MgHgS₂ (R3m), +3% biaxial strain in the (0001) plane; PET-MAD-S 1.6 (machine-learned potential) (remark: without LO-TO splitting); highest optical phonon frequency at Γ: 326 cm⁻¹
Cd₂HgZnTe₄ (P3m1); Stillinger-Weber (force field) (remark: without LO-TO splitting); highest optical phonon frequency at Γ: 262 cm⁻¹
HfMoS4 (P-6m2); PBE+D3(BJ) (remark: without LO-TO splitting); highest optical phonon frequency at Γ: 429 cm⁻¹
Ta₃SiGe₄ (P4̄3m); MACE-MPA-0 (machine-learned potential) (remark: without LO-TO splitting); highest optical phonon frequency at Γ: 219 cm⁻¹